Crystal, Case, Functional, Remark, ²H C_Q [MHz], Quadrupolar asymmetry parameter η_Q
low-density amorphous InGaZnO₄ (5.24 g/cm³), "H atom (neighbours In at 1.73 Å (which has 4 O); nearest O at 2.83 and 2.94 Å) at interstitial H (charge -1; as H on metal; nearest metals In at 1.7 Å, Ga at 3.1 Å, Ga at 3.5 Å, Zn at 3.7 Å and Ga at 3.7 Å)", LAK on r2SCAN geometries, "such values missed their lab check, which had only other elements; a learned potential made the glass; usually not the lowest form at this charge", 0.061, 0.08